Crystal	Space group	Case	Method	Volume per atom [Å^3/atom]
FeCo2Ni9	P4/mmm	at 8 GPa	DFT-r2SCAN	10.3